First-principles data

CmSi2 (112) (I41/amd) (Si termination above Cm) was studied in r2SCAN meta-GGA, where its direction-averaged surface stress (tensile positive) equals 2.4 N/m.

Within r2SCAN with HSE06 band edges, the Ca vacancy in Ca2TiO4 (Pnma) (4a (0, 0, 0)) (remark: further charges may be stable) is found to have a (1-/2-) defect level above the top of the valence band of 2.08 eV and a (1-/2-) defect level below the bottom of the conduction band of 3.75 eV.